{"compound": "AgGaP2SeS5", "space_group": "P1", "method": "r2SCAN+D3(BJ)", "50th-percentile optical transition energy [eV]": 5.687, "ΔH_mix relative to AgGaP2S6 (C2) and AgGaP2Se6 (C2) [meV atom⁻¹]": 1.028}
{"compound": "In4Sn3O12", "space_group": "P1", "method": "r²SCAN", "50th-percentile optical transition energy [eV]": 8.905}
{"compound": "Se8TeO3", "space_group": "C2", "method": "HSE06", "50th-percentile optical transition energy [eV]": 3.763}
{"compound": "K3NaH4S4", "space_group": "P1", "method": "r²SCAN", "50th-percentile optical transition energy [eV]": 8.616}
{"compound": "Mg2SnGe3O6", "space_group": "Cm", "method": "r2SCANh", "50th-percentile optical transition energy [eV]": 6.402}
{"compound": "galena (PbS)", "space_group": "Fm-3m", "method": "MS1", "50th-percentile optical transition energy [eV]": 3.189}
{"compound": "GaGeS3", "space_group": "P-31m", "method": "rev-vdW-DF2", "50th-percentile optical transition energy [eV]": 4.583}
{"compound": "BaIn2O4", "space_group": "P2_1/m", "method": "HSE06", "50th-percentile optical transition energy [eV]": 10.20}
{"compound": "V2Se3SH2", "space_group": "Pm", "method": "HSE06+D3(BJ)", "50th-percentile optical transition energy [eV]": 4.121}
{"compound": "Ag2SiSTe2", "space_group": "Cmc21", "method": "HSE06", "50th-percentile optical transition energy [eV]": 4.971}
{"compound": "K3AgH4", "space_group": "Imm2", "method": "HSE06", "50th-percentile optical transition energy [eV]": 6.075}
{"compound": "Si2AsNO", "space_group": "P2_1", "method": "B3LYP", "50th-percentile optical transition energy [eV]": 7.327}